DFT results

r²SCAN run on kyanite-type Al2GeO5 [P-1] finished: gap slope with pressure = 41.2 meV/GPa, computed gap slope with log volume = -7.23 eV, computed least direct gap slope with log volume = -6.94 eV, hydrostatic bulk modulus = 175 GPa
r2SCAN+rVV10 run on CdAg2SiTeSe3 [Cm] finished: gap slope with pressure = 54.2 meV/GPa, computed gap slope with log volume = -2.56 eV, computed least direct gap slope with log volume = -2.44 eV, hydrostatic bulk modulus = 47.3 GPa
r2SCAN+rVV10 run on barium ditelluride (BaTe2) [Pnma] finished: gap slope with pressure = 8.1 meV/GPa, computed gap slope with log volume = -0.30 eV, computed least direct gap slope with log volume = -0.60 eV, hydrostatic bulk modulus = 36.9 GPa
r²SCAN run on bismuth gallium iridium oxide (BiGa2IrO8) [Cmmm] finished: gap slope with pressure = -1.9 meV/GPa, computed gap slope with log volume = 0.38 eV, computed least direct gap slope with log volume = 0.23 eV, log moment slope with log volume = 0.26, hydrostatic bulk modulus = 196 GPa
r2SCAN+rVV10 run on Ni(IO3)2·2H2O [Pbca] finished: gap slope with pressure = -113 meV/GPa, computed gap slope with log volume = 3.17 eV, computed least direct gap slope with log volume = 3.17 eV, log moment slope with log volume = -0.03, hydrostatic bulk modulus = 28.0 GPa
r2SCAN+U run on manganese vanadium fluoride (Mn2VF8) [I-42m] finished: gap slope with pressure = -23.6 meV/GPa, computed gap slope with log volume = 2.83 eV, log moment slope with log volume = 0.02, hydrostatic bulk modulus = 120 GPa
r²SCAN run on CaTi(PO4)2 [C2/m] finished: gap slope with pressure = 16.8 meV/GPa, computed gap slope with log volume = -1.19 eV, computed least direct gap slope with log volume = -1.19 eV, hydrostatic bulk modulus = 70.8 GPa
r²SCAN run on RbH2PO4·H2O [P21/c] finished: gap slope with pressure = 154 meV/GPa, computed gap slope with log volume = -3.15 eV, computed least direct gap slope with log volume = -3.53 eV, hydrostatic bulk modulus = 20.4 GPa
r2SCAN+rVV10 run on C8H18N3OP [P-1] finished: gap slope with pressure = 297 meV/GPa, computed gap slope with log volume = -3.36 eV, computed least direct gap slope with log volume = -3.43 eV, hydrostatic bulk modulus = 11.3 GPa
r2SCAN+rVV10 run on calcium copper scandium telluride (CaCuScTe3) [P21/m] finished: gap slope with pressure = -32.7 meV/GPa, computed gap slope with log volume = 1.45 eV, computed least direct gap slope with log volume = 0.76 eV, hydrostatic bulk modulus = 44.4 GPa
r²SCAN run on Zn2GeAs4 [Pnma] finished: gap slope with pressure = 2.4 meV/GPa, computed gap slope with log volume = -0.14 eV, computed least direct gap slope with log volume = -1.41 eV, hydrostatic bulk modulus = 58.7 GPa
r²SCAN run on Ag6CuF8 [C2/m] finished: gap slope with pressure = -22.1 meV/GPa, computed gap slope with log volume = 1.00 eV, computed least direct gap slope with log volume = 0.30 eV, log moment slope with log volume = -0.03, hydrostatic bulk modulus = 45.3 GPa
r²SCAN run on Bi3NF6 [Pbcm] finished: gap slope with pressure = -44.6 meV/GPa, computed gap slope with log volume = 2.88 eV, computed least direct gap slope with log volume = 2.82 eV, hydrostatic bulk modulus = 64.6 GPa
r²SCAN run on PtSiSb [Pbca] finished: gap slope with pressure = 3.8 meV/GPa, computed gap slope with log volume = -0.51 eV, computed least direct gap slope with log volume = -0.76 eV, hydrostatic bulk modulus = 134 GPa
r²SCAN run on indium antimonate (InSbO4) [I41md] finished: gap slope with pressure = 43.8 meV/GPa, computed gap slope with log volume = -8.06 eV, computed least direct gap slope with log volume = -8.06 eV, hydrostatic bulk modulus = 184 GPa
r2SCAN+rVV10 run on AgInSiSe4 [I-4] finished: gap slope with pressure = 36.3 meV/GPa, computed gap slope with log volume = -1.39 eV, computed least direct gap slope with log volume = -0.38 eV, hydrostatic bulk modulus = 38.3 GPa
r²SCAN run on Hf2Pt2AlSb [I-42d] finished: gap slope with pressure = 13.5 meV/GPa, computed gap slope with log volume = -2.04 eV, computed least direct gap slope with log volume = -2.04 eV, hydrostatic bulk modulus = 151 GPa
r2SCAN+U+rVV10 run on manganese tin oxide (Mn5SnO12) [C2/m] finished: gap slope with pressure = -30.1 meV/GPa, computed gap slope with log volume = 1.34 eV, log moment slope with log volume = 0.11, hydrostatic bulk modulus = 44.5 GPa
r²SCAN run on o-MgB12C2 finished: gap slope with pressure = -3.8 meV/GPa, computed gap slope with log volume = 0.89 eV, computed least direct gap slope with log volume = -0.08 eV, hydrostatic bulk modulus = 234 GPa
r2SCAN+U run on double perovskite CrMn2SbO6 finished: gap slope with pressure = 12.2 meV/GPa, computed gap slope with log volume = -2.36 eV, computed least direct gap slope with log volume = -1.98 eV, log moment slope with log volume = 0.13, hydrostatic bulk modulus = 193 GPa
r2SCAN+rVV10 run on C7H11NO8Sr [P-1] finished: gap slope with pressure = -26.5 meV/GPa, computed gap slope with log volume = 0.73 eV, computed least direct gap slope with log volume = 0.65 eV, hydrostatic bulk modulus = 27.6 GPa
r2SCAN+U run on chromium zirconium vanadium oxide (CrZrVO6) [P42nm] finished: gap slope with pressure = -17.7 meV/GPa, computed gap slope with log volume = 3.79 eV, computed least direct gap slope with log volume = 3.60 eV, log moment slope with log volume = 0.18, hydrostatic bulk modulus = 214 GPa
r²SCAN run on strontium hafnium oxide (Sr2HfO4) [P42/ncm] finished: gap slope with pressure = 10.8 meV/GPa, computed gap slope with log volume = -1.39 eV, computed least direct gap slope with log volume = -1.05 eV, hydrostatic bulk modulus = 130 GPa
r2SCAN+U run on Fe2OF3 [Imma] finished: gap slope with pressure = -2.8 meV/GPa, computed gap slope with log volume = 0.37 eV, computed least direct gap slope with log volume = 1.66 eV, log moment slope with log volume = 0.13, hydrostatic bulk modulus = 131 GPa